First-principles data

Task: estimate the B3LYP-D4/C-PCM with no outer waters result for [NbO(HPO4)(OH)2(H2O)]- in aqueous media (distorted octahedral, singlet, ligand bound by 2 phosphoryl O, protonated at phosphoryl O; ligand, in any protonation state: phosphate).
Answer: maximum harmonic vibrational wavenumber 3816 cm⁻¹

Q: What does r2SCAN+rVV10 give for the reaction NH2N(CH3)2(g) → NH2* + N(CH3)2* (dissociative adsorption; NH2 goes to the N atom and N(CH3)2 to the Ga atom) at two top atoms that surface each other across a trough (bare Ga and bare N) on adsorbate-free GaN(10-10) (1.32 nm² surface cell) (remark: not checked against measurements)?
A: The E_ads before reaction (negative = bound) is -2.32 eV and the energy change on going from the separated reactants to the product is -1.59 eV.

Task: estimate the r2SCAN result for a Zn atom (bonded to 5 O; 2.45 Å from the defect) at interstitial H (charge -1; as a hydroxyl; nearest metals Ga at 2.3 Å, Zn at 2.5 Å, In at 2.7 Å, In at 2.8 Å and Zn at 2.8 Å) in amorphous In-Ga-Zn oxide (In:Ga:Zn = 2:1:1) (remark: not checked against measurements; a learned potential made the glass; it may ionize in a larger cell; metals trap two of the electrons, and in HSE06 such forms are almost never as stable as charge +1; includes a lasting rearrangement of the glass; without the cell's charged background, about 0.2 eV higher per unit of positive charge; with the core hole its sign may differ).
Answer: Zn 1s binding energy shift without final-state effects, relative to the Zn average in the defect-free film 0.27 eV and Zn 1s binding energy shift in the initial-state approximation, relative to the same atom without the defect 0.37 eV

Task: estimate the ωB97M-V//ωB97X-D3(BJ) result for the gas-phase dissociation MoCp2(NH2) → MoCp(NH2) + Cp (remark: not checked against measurements).
Answer: bond strength (BDE, 0 K) 3.52 eV

Q: What does LAK give for Nb5Pt3O (P63/mcm) (r2SCAN-relaxed structure)?
A: The ⟨v_F⟩ is 3.10 ×10⁵ m/s.

Task: estimate the ωB97M-V//ωB97X-D3(BJ) result for the gas-phase dissociative electron attachment e⁻ + AlMe2(hfac) → AlMe(hfac)⁻ + CH3 (hfac: hexafluoroacetylacetonato) (remark: not checked against measurements; a ground state's spin is unsure).
Answer: thermochemical threshold E_th(0 K) 1.18 eV

Q: What does r2SCAN+rVV10 give for a rearranged configuration of a-Si3N4 with surface NH2 and NH after Br-for-NH2 substitution at 0.9 nm⁻² (1.16 nm² surface cell) (remark: one patch of a glass that a learned potential made)?
A: The surface-modification-induced change in vacuum level relative to the electrostatic potential at the slab center is 0.35 eV.

Task: estimate the r2SCAN+rVV10 result for a surface Ir atom (bonded to H and 9 Ir; level with the adsorbate-free surface's top heavy atom; one of 3 alike) beside the adsorbed product of the step SiHMe3 → SiMe3* + H* on clean Ir(111) surface (adsorption density 0.98 nm⁻²) (remark: the product may have lower forms).
Answer: internuclear distance of the iridium-hydrogen bond 1.90 Å, shortest Ir–Ir bond 2.67 Å and longest Ir–Ir bond 2.78 Å

Task: estimate the DD-RSH-CAM result for the point defect Y_Si in GeSi3 (P-4m2) (ordered alloy, host site 2g (neighbors: 2 × Si, 2 × Ge, ⟨d⟩ = 2.38 Å)) (remark: a charge may not be stable; this method missed its lab check on levels).
Answer: zero-phonon line for electron capture in charge state 0 0.64 eV

Q: What does r2SCAN+rVV10 give for the etch step (*Ge)3GeH + H2O(g) + H2O(g) → (*Ge)2GeH(OH) + *GeH + H2O(g) (H2O breaking the Ge-Ge back bond, with a second H2O as the proton's relay) on Ge(111):H (1 H per top Ge) (1.25 nm² surface cell) (remark: this method missed its lab check on barriers)?
A: The reaction barrier measured from the adsorbed initial state is 2.55 eV, the transition state energy E_TS referenced to the free reactants is 2.01 eV, the reverse barrier from the adsorbed products is 1.39 eV and the overall barrier height (greatest energy of any state above any preceding one, desorption steps included) is 2.55 eV.

Task: estimate the ωB97M-V//ωB97X-D3(BJ) result for the gas-phase dissociation MoO2Cl2(SMe2) → MoO2Cl2 + Me2S (remark: not checked against measurements).
Answer: bond strength (BDE, 0 K) 0.55 eV

Task: estimate the PBEsol result for the point defect Ge_Ti in α-Ti (P63/mmc) (remark: this method missed its lab check).
Answer: lowest eigenvalue of the elastic dipole tensor (positive for lattice expansion) -3.5 eV, intermediate eigenvalue of the elastic dipole tensor (positive for lattice expansion) -3.5 eV and largest principal value of the elastic dipole tensor (positive for lattice expansion) -2.9 eV

Task: estimate the RPBE ΔSCF on r2SCAN+rVV10 geometries result for a surface Ru atom (bonded to 6 Al and 4 Ru, and to C and Al of the adsorbate; 0.2 Å above the adsorbate-free surface's top heavy atom) beside reacted AlMe2Cl (split into C2H6Al (on Ru) and Cl (on Al and Ru)) on pristine RuAl(110) (adsorption density 1.00 nm⁻²) (remark: its lab check passed, but had no case like this; other products may be lower).
Answer: Ru 3d5/2 CLS relative to the substrate component 0.22 eV

Q: What does PBE0-D3(BJ) give for the gas-phase reaction PEtCl2 → PCl2 + Et?
A: The interatomic distance from phosphorus to the carbon atom of the leaving ligand in the reactant is 1.835 Å, the total Wiberg-Mayer bond order to the leaving ligand is 0.96, the inverse compliance constant of the breaking bond is 268 N/m, the q_Bader(leaving ligand) in the reactant is -0.41 e and the electronic dissociation energy to unrelaxed fragments is 322 kJ mol⁻¹.

Q: What does r2SCAN give for an In atom (bonded to 5 O at 2.08 to 2.31 Å) in low-density amorphous InGaZnO4 (5.24 g/cm³) (defect-free quenched configuration #6) (remark: such values missed their lab check, which had only other elements; a learned potential made the glass)?
A: The ¹¹⁵In NQCC (C_Q) is 349 MHz and the quadrupole asymmetry parameter η is 0.59.

Task: estimate the transition-state theory on rev-vdW-DF2//r2SCAN+rVV10 result for ZrCl4 adsorbed on bare W(110) (1.13 nm² cell, gas at 10 Pa) (remark: this method missed its lab check on desorption; the adsorbed molecule has a nearly broken bond).
Answer: lg θ_eq for molecular adsorption at 250 °C, with no reactions considered 0.0

Q: What does DD-RSH-CAM give for the point defect Si_Hf in HfZrO4 (P-1) (alloy with ordered site occupancies) (remark: a further charge may be stable)?
A: The q_min (lowest stable charge state) is -2 e.

Task: estimate the HSE06 result for the point defect Sn_Si in α-quartz SiO2 (P3221) (charge -1, spin 1/2, about C1 symmetry, nucleus: O with 1 Si at 1.57 Å and 1 Sn at 1.99 Å, 1.99 Å from the atom with the most spin) (remark: a lower, rearranged state exists).
Answer: ¹⁷O principal hyperfine coupling constant (smallest in magnitude) -40.4 MHz, oxygen-17 hyperfine interaction tensor eigenvalue with the middle absolute value -40.5 MHz, ¹⁷O A-tensor eigenvalue of largest magnitude -49.3 MHz and core-polarization contribution to the ¹⁷O isotropic hyperfine coupling constant 1.20 MHz

Task: estimate the rev-vdW-DF2 result for Co(Me-amd)2 adsorbed on Co/Si-terminated CoSi(100) (Me-amd: N,N'-dimethylacetamidinate) (remark: this method missed its lab check).
Answer: adsorption energy (negative values indicate binding) -4.86 eV and formation energy relative to Co(s), CH4(g), NH3(g) and H2(g) 5.79 eV

Q: What does CCSD(T)//PBE0-D3(BJ) give for the gas-phase reaction [ZnClI]2 → 2 ZnClI (remark: not checked against measurements)?
A: The reaction enthalpy for dissociation at 298 K is 93.8 kJ mol⁻¹.

Q: What does r2SCAN+rVV10 give for MoO2Cl2 adsorbed on bare CoSi2(111) with the surface stacking sequence Si/Co/Si (1.10 nm² supercell) (remark: the adsorbed molecule has a nearly broken bond)?
A: The change in the surface-normal dipole moment per cell on adsorption, positive if its positive end is on the vacuum side is -0.28 e Å, the change in work function upon adsorption is 0.46 eV, the ZPVE contribution to the adsorption energy is 0.06 eV and the harmonic adsorption entropy at 250 °C and 1 bar is -209 J/(mol K).

Task: estimate the PBE0-D3(BJ)/SMD//B3LYP-D4 result for the aqueous cleavage of the Si-N bond of Si(OH)3-NHBH2 (a cluster model of SiBN) by HF2⁻ (3 further explicit waters, etchant at 1 mol/L, associative path) (remark: this method missed its lab check; in ωB97M-V/SMD it lies below a neighboring minimum, so is no barrier from that side).
Answer: Gibbs free energy change from the isolated reactants to the second transition state (hydrogen transfer) at 25 °C 66.4 kJ mol⁻¹

Task: estimate the r2SCAN result for wurtzite AlN with Y on 16.7% of the cation sites, with the dopants confined to every second basal plane (stress-free, Al40Y8N48 cell, single domain) (remark: not checked against measurements).
Answer: e33 piezoelectric coefficient 1.54 C/m², e31 piezoelectric coefficient -0.57 C/m², e15 piezoelectric coefficient -0.40 C/m² and effective thin-film piezoelectric coefficient e31,f -1.15 C/m²

Q: What does r2SCAN give for Ca-Hf co-doped wurtzite AlN with 16.7% Ca and 16.7% Hf on the cation sites ((0001)-oriented film at +1% biaxial strain, single Al32Ca8Hf8N48 special quasirandom structure, monodomain) (remark: not checked against measurements)?
A: The e33 piezoelectric coefficient is 1.83 C/m², the e31 piezoelectric coefficient is -0.63 C/m², the e15 piezoelectric coefficient is -0.23 C/m² and the effective thin-film piezoelectric coefficient e31,f is -1.61 C/m².

Task: estimate the ωB97X-D3(BJ) result for gaseous GaBr2I⁺ (doublet, cation of: dibromoiodogallium).
Answer: highest bromine atomic spin population (Hirshfeld) 0.30 and Hirshfeld spin population on the I atom 0.70

Task: estimate the LDA result for tetragonal (P42/nmc) ZrO2 with Sb on 12.5% of the cation sites and compensating vacancies on 3.12% of the O sites (stress-free, one quasi-random Zr28Sb4O62 cell) (remark: the same calculation in r2SCAN+rVV10 missed its lab check; the tetragonal cell is distorted, and is tetragonal only on average).
Answer: mean static relative permittivity at constant strain 37.8, minimum principal value of the static relative permittivity tensor at fixed strain 26.4, middle eigenvalue of the static dielectric tensor at fixed strain 41.6 and ε_max^S (static, largest principal value) 45.4

Q: What does harmonic transition-state theory on RPBE//rev-vdW-DF2 give for CH3CHCHC* → CH3CCHC* + H* on Ru(10-15)?
A: The log10(k_1/s⁻¹), forward step, T = 200 °C is 10.3, the log10(k_1/s⁻¹), forward step, T = 300 °C is 10.8, the log10(k_1/s⁻¹), forward step, T = 400 °C is 11.1 and the log10 k_b (s⁻¹ per site, unit coverages) at 300 °C is 6.9.

Task: estimate the r2SCAN with spin–orbit coupling result for A15 Ta3Sb (r2SCAN-relaxed structure).
Answer: ⟨v_F⟩ 3.16 ×10⁵ m/s

Q: What does DLPNO-CCSD(T)/CBS//B3LYP-D4 plus ωB97M-V/SMD solvation give for the aqueous cleavage of the Si-Si bond of SiH2(OH)-SiH2CH3 (a cluster model of carbon-doped silicon) by HF2⁻ (3 additional explicit H₂O, etchant at 1 mol L⁻¹, associative reaction path) (remark: this method missed its lab check)?
A: The complexation free energy at 25 °C (reactant complex minus separated reactants) is 21.9 kJ mol⁻¹, the ΔG_TS1 relative to the sum of the isolated reactants (Si–F bond making, T = 25 °C) is 66.8 kJ mol⁻¹, the ΔG_IM relative to the sum of the isolated reactants (adduct intermediate, T = 25 °C) is 37.4 kJ mol⁻¹, the G(TS2) − G(separated reactants) for Si–Si breaking with 2 H transfers at 25 °C is 99.6 kJ mol⁻¹ and the product-complex free energy at 25 °C, referenced to the free reactants is -110.8 kJ mol⁻¹.

Q: What does PBEsol + transition-state theory with r2SCAN vibrations give for PtAl (P213) (at stoichiometry) (remark: the same calculation in r2SCAN missed its lab check on diffusion in compounds; a lower path may exist)?
A: The E_a of the net-transport (non-tracer) diffusivity of Al at 300 °C is 2.91 eV, the lg D of Al at 100 °C, mass-transport diffusivity rather than tracer diffusivity, D in cm² s⁻¹ is -40.4, the lg D of Al at 300 °C, mass-transport diffusivity rather than tracer diffusivity, D in cm² s⁻¹ is -26.7 and the lg D of Al at 400 °C, mass-transport diffusivity rather than tracer diffusivity, D in cm² s⁻¹ is -22.9.

Task: estimate the LDA on r2SCAN geometries result for [100](001) slip in ZrSi2 (Cmcm) (cut between planes with d = 1.83 Å, axes chosen so that b > a > c) (remark: not checked against measurements).
Answer: unstable stacking energy, atoms relaxed laterally as well as along the fault normal 1427 mJ/m²

Q: What does PBEsol give for CrB-type HfAl (Cmcm) (remark: not checked against measurements)?
A: The squared Drude plasma frequency (ħω_p)² along a is 39.8 eV², the bb component of the squared intraband plasma frequency, (ħω_p,bb)² is 11.5 eV² and the c-axis Drude plasma energy squared is 13.8 eV².